a-InGaZnO4 (cooling rate 270 K/ps), O atom (bonded to 3 In; 3.84 Å from the defect) at interstitial H (charge +1; as a hydroxyl; nearest metals Ga at 2.3 Å, In at 2.5 Å, Ga at 2.5 Å, Zn at 2.6 Å and Ga at 2.7 Å)
functional: r2SCAN meta-GGA
remark: not checked against measurements; a learned potential made the glass; without the cell's charged background, about 0.2 eV higher per unit of positive charge; with the core hole its sign may differ
initial-state O 1s core-level binding energy shift relative to the O average in the defect-free film: -0.11 eV
ΔE_B(O 1s, initial state) with respect to the same site in the defect-free cell: 0.16 eV